Compound & Space group & System & Functional & Remark & Result \\
\hline
fluorinated w-ZnO(10$\bar{1}$0) (11.9 F/nm²) & - & reaction Zn* + 2 F* + 2 CO(g) → Zn vacancy + ZnF2(CO)2(g) at a top Zn atom (originally bonded to 4 F and 1 O), in-plane supercell area: 1.34 nm2 & RPBE//r2SCAN+rVV10 & not checked against measurements; the surface is metastable, as it has a lower form & overall reaction energy per atom removed 1.28 eV \\
H transfer from adsorbed SiH$_{2}$I to the Mo/Si-terminated tetragonal MoSi$_{2}$(110) surface to give SiHI* and H* & - & - & RPBE//rev-vdW-DF2 & not checked against measurements & reaction energy at infinite separation of the adsorbed species 0.29 eV \\
alpha-Al$_{2}$O$_{3}$ & R$\bar{3}$c & $\mathrm{Ir_{i}}$ defect, spin-polarized, total moment 0 μB at charge state +1 and 1 μB at charge state 0 & HSE06 hybrid DFT & one charge is never the lowest (negative U); such values missed their lab check & emission FWHM at 0 K for hole capture in charge state 0 0.65 eV \\
CH$_{3}$NH on the Al-terminated (110) surface of Al$_{3}$Ti & - & - & rev-vdW-DF2 & - & shortest N–Al bond length between adsorbate and surface 1.99 Å; intramolecular C–H bond length of the adsorbed species 1.10 Å; intramolecular C–N bond length of the adsorbed species 1.49 Å; intramolecular N–H bond length of the adsorbed species 1.03 Å \\
alpha-quartz SiO2 & P3221 & N on O's site next to interstitial Cu, in its lowest form at each charge & HSE06 hybrid DFT & energies and stresses disagree on it; not checked against measurements & relaxation volume in charge state +2 with the Fermi level at the valence band maximum 4.9 Å³; relaxation volume at charge +2, Fermi level at the bottom of the conduction band 38.6 Å³ \\
low-density a-InGaZnO$_{4}$ model with ρ = 5.53 g·cm⁻³ & - & O atom (of a hydroxyl; neighbours Ga at 1.88 Å (which has 4 O), In at 2.18 Å (5 O); H at 0.988 Å; 0.99 Å from the defect) at interstitial H (charge +1; as a hydroxyl; nearest metals Ga at 2.3 Å, In at 2.8 Å, In at 2.9 Å, In at 3.2 Å and In at 3.3 Å), 1 eV line broadening, absolute energy scale set by the measured peak of ZnO & r2SCAN with half a core hole & such values missed their lab check; a learned potential made the glass & O K-edge onset energy (σ = 0.25 Mb) 533.51 eV; spectral centroid E$_{c}$ of the oxygen K-edge absorption in the range 528 to 548 eV 540.25 eV; O K-edge NEXAFS peak position (1st of 3) 535.9 eV; hν at the 2nd of 3 O K-edge absorption maxima 539.3 eV; E$_{peak}$ (O K-edge absorption, peak 3 of 3) 541.2 eV \\
AlCl₃ on hydroxylated bixbyite In₂O₃(111) with 3.4 bridging OH per nm² & - & adsorbed without dissociation, 0.56/nm² & r2SCAN+rVV10 & not checked against measurements; at best metastable, as a reacted form is lower in r2SCAN+rVV10 & adsorption energy relative to ½ Al$_{2}$Cl$_{6}$ -2.55 eV \\
m-ZrO$_{2}$ (space group P21/c) with substitutional Ga at 6.25% and Sc at 6.25% of cation sites plus charge-compensating vacancies at 3.12% of O sites & - & no applied stress, one SQS realization with cell contents Zr$_{28}$Ga$_{2}$Sc$_{2}$O$_{62}$ & DFT (PBEsol) & not checked against measurements & shortest pseudocubic lattice parameter 5.139 Å; second-longest pseudocubic lattice parameter 5.175 Å; largest of the three pseudocubic cell lengths 5.281 Å \\
β-phase Si$_{3}$N$_{4}$ (0001) surface with areal densities of 6.0 NH$_{2}$/nm² and 6.0 NH/nm² & - & band of the Mo-N stretch of N bonded to Mo and Si (mixed with the twist of NH2 bonded to two Si; one mode per cell) at the reacting site before the step N-MoCl4* + NH3 → N-MoCl3(NH2)* + HCl (earlier: MoCl5 binds at N-H and loses Cl as HCl; one surface proton had also moved), slab model with a cell area of 1.5 nm² & r2SCAN+rVV10 & - & avg. bond length (stretching bonds) 1.722 Å; Cartesian spring constant between the bonded atoms along the internuclear axis 40.8 eV/Å²; assigned motion's contribution to the vibrational band 40 % \\
clean Ir(111) & - & N atom (bonded to H, C and N) of intact adsorbed benzotriazole, coverage = 0.98/nm2 & r2SCAN ΔSCF on r2SCAN+rVV10 geometries & not checked against measurements & core-level N 1s binding-energy shift (relative to N bonded to H, C and N in gaseous benzotriazole, after adding the adsorbate-free surface's work function) -1.80 eV; initial-state part of the N 1s shift (relative to N bonded to H, C and N in gaseous benzotriazole, after adding the adsorbate-free surface's work function) 1.16 eV; final-state (screening) part of the N 1s shift (relative to N bonded to H, C and N in gaseous benzotriazole, after adding the adsorbate-free surface's work function) -2.96 eV \\
Si$_{2}$N$_{2}$O & Cmc2$_{1}$ & $\mathrm{Vac_{N}}$-$\mathrm{F_{O}}$, charge -1, spin 1/2, about C1 symmetry, nucleus: O with 2 Si at 1.63 to 1.64 Å, 4.39 Å from the atom with the most spin & r2SCAN on HSE06 geometries & in a test radical the isotropic part was over 25% off the all-electron value & ¹⁷O isotropic hyperfine coupling constant -21.5 MHz; b(¹⁷O) in A∥ = a + 2b -1.19 MHz \\
oxygen-vacancy–sulfur complex near the interface of an amorphous Al$_{2}$O$_{3}$ film on amorphous In$_{3}$GaZn$_{2}$O$_{8}$ & - & at a depth of 0.4 Å in amorphous In$_{3}$GaZn$_{2}$O$_{8}$ from interface 1 & HISS & one site in one model; a lower structure may be missing; the passivant doesn't stay bonded at the defect; includes a wider rearrangement of the stack; an unsure charge correction; not checked against measurements & passivation reaction energy (negative if exothermic) exchanging atoms with orthorhombic S8 (Fermi level at mid-gap of amorphous In3GaZn2O8) -1.48 eV; passivation reaction energy using H$_{2}$S as the source and giving off H$_{2}$ (negative for exothermic), with E$_{F}$ at mid-gap of amorphous In$_{3}$GaZn$_{2}$O$_{8}$ -0.99 eV \\
isolated system of one neutral argon atom and one neutral iodine atom & - & best candidate found for the electronic ground state & scalar-relativistic r2SCAN & - & energy separation of the two lowest-lying electronic configurations found at an internuclear distance of 0.35 Å 0.50 eV; energy separation of the two lowest-lying electronic configurations found at an internuclear distance of 0.4 Å 0.36 eV; energy separation of the two lowest-lying electronic configurations found at an internuclear distance of 0.45 Å 0.53 eV; energy separation of the two lowest-lying electronic configurations found at an internuclear distance of 0.6 Å 0.34 eV; energy separation of the two lowest-lying electronic configurations found at an internuclear distance of 0.8 Å 0.25 eV; energy separation of the two lowest-lying electronic configurations found at an internuclear distance of 0.9 Å 0.51 eV \\
gas-phase dissociative ionization e⁻ + MoF5(NHtBu) → MoF4(NHtBu)⁺ + F + 2 e⁻ & - & - & B2GP-PLYP-D3(BJ)//ωB97X-D3(BJ) & not checked against measurements & thermodynamic threshold energy at 0 K 11.89 eV \\
Lu$_{5}$In$_{3}$ & P6$_{3}$/mcm & r2SCAN-optimized geometry & r2SCAN + Boltzmann transport with a constant mean free path & this method missed its lab check; a lower, magnetic state may exist; the bands' parts of the mean Hall coefficient nearly cancel, so unequal scattering could change even its sign & Hall carrier density at 295 K from the absolute value of the average Hall coefficient 2.28 ×10²² cm⁻³; ratio of Hall mobility to mean free path (in nm) at 295 K 1.08 cm² V⁻¹ s⁻¹ \\
gas-phase ligand-exchange reaction AlH(CH$_{3}$)$_{2}$ + Zn(C$_{2}$H$_{5}$)$_{2}$ → Al(C$_{2}$H$_{5}$)(CH$_{3}$)$_{2}$ + ZnH(C$_{2}$H$_{5}$) & - & - & collision-limit rate theory on PW6B95-D3(BJ)//ωB97X-D3(BJ) & not checked against measurements; no saddle was found, and the real rate may be far lower & base-10 logarithm of an upper limit to the limiting high-pressure rate constant k$_{∞}$ in cm³ molecule⁻¹ s⁻¹ at 100 °C -9.5; base-10 logarithm of an upper limit to the limiting high-pressure rate constant k$_{∞}$ in cm³ molecule⁻¹ s⁻¹ at 200 °C -9.4; base-10 logarithm of an upper limit to the limiting high-pressure rate constant k$_{∞}$ in cm³ molecule⁻¹ s⁻¹ at 300 °C -9.4; base-10 logarithm of an upper limit to the limiting high-pressure rate constant k$_{∞}$ in cm³ molecule⁻¹ s⁻¹ at 400 °C -9.3 \\
ZrB$_{2}$ & P6/mmm & $\mathrm{Vac_{B}}$ (q = 0) defect, with pure boron as the reservoir for the removed atom & RPBE on rescaled r2SCAN geometries & not checked against measurements & formation energy 3.08 eV \\
second intermediate in the aqueous cleavage of the Si-Si bond of SiH2(OH)-Si(GeH3)3 (a cluster model of SiGe) by HF2⁻ & - & 3 further explicit waters, etchant at 1 mol/L, associative path; at this point: with the bond broken and a new group on the center & ωB97M-V/SMD//B3LYP-D4 & - & IAO net charge q(Si) of the central atom 1.44 e; q$_{IAO}$(leaving Si) -0.37 e; new-bond Si–F Wiberg index 0.60 \\
fragmentation of adsorbed CH$_{2}$NCH$_{2}$ into CH$_{2}$N and CH$_{2}$ adspecies on Si-terminated t-WSi$_{2}$(112) & - & - & r2SCAN+rVV10//rev-vdW-DF2 & the same calculation in rev-vdW-DF2 missed its lab check; the surface itself rearranges & intrinsic activation energy of the surface step, from the adsorbed reactant 1.99 eV \\
the aqueous cleavage of the Zr-O bond of Zr(OH)2F-OZr(OH)3 (a cluster model of ZrO2) by OH⁻ & - & 3 further explicit waters, etchant at 1 mol/L, hydrolysis & LC-ωPBE-D3(BJ)/SMD//B3LYP-D4 & this method missed its lab check; includes the metal's uptake of water; the metal may hold too few waters; forms with a further bridge, which can be much lower, were left out & G$_{rel}$ of the reactant complex (RC) at 25 °C, with the infinitely separated reactants set to zero -99.3 kJ/mol; free energy change from the separate reactants to the Zr-O bond-breaking transition state at 25 °C -44.2 kJ/mol; ΔG of the product complex vs. separated reactants (25 °C) -81.3 kJ/mol \\
elementary step c-(CCCHCHCHCHCHCH)* → CHCHCHCHCCCHCH* on the silicon-terminated IrSi(011) surface (cell with b < a < c) & - & - & r2SCAN+rVV10//rev-vdW-DF2 & not checked against measurements & reaction energy at infinite separation of the adsorbed species -0.60 eV \\
a-In–Ga–Zn–O with cation ratio In:Ga:Zn = 3:1:2 & - & In atom (bonded to 5 O at 2.06 to 2.23 Å), quenched sample no. 3, free of defects & r2SCAN with semicore states & such values missed their lab check, which had only other elements; a learned potential made the glass & quadrupole coupling constant C_Q of ¹¹⁵In 211 MHz \\
amorphous In-Ga-Zn oxide (In:Ga:Zn = 1:3:2) & - & nearest metal to an H on metal at interstitial H (charge -1) & LAK on r2SCAN geometries & such values missed their lab check; a learned potential made the glass; some sites include a lasting rearrangement of the glass; most sites probably have a lower form & ⁷¹Ga QCC magnitude (C_Q), avg. of 6 sites where the metal is Ga 23.1 MHz; smallest magnitude of the ⁷¹Ga quadrupole coupling constant C_Q over 6 sites where the metal is Ga 15.4 MHz; largest magnitude of the ⁷¹Ga quadrupole coupling constant C_Q over 6 sites where the metal is Ga 40.1 MHz; 1σ scatter in the magnitude of C_Q(⁷¹Ga) over 6 sites occupied by Ga 9.2 MHz; size of the quadrupole coupling C_Q of ⁷¹Ga (mean over the 3 sites where it's bonded to 3 O and 1 H) 19.2 MHz; size of the quadrupole coupling C_Q of ⁷¹Ga (mean over the 3 sites where it's bonded to 4 O and 1 H) 27.0 MHz \\
gas-phase dissociation AlCl(OiPr) → Al(OiPr) + Cl & - & - & CCSD(T)//ωB97X-D3(BJ) & not checked against measurements & BDE(0 K) 2.93 eV \\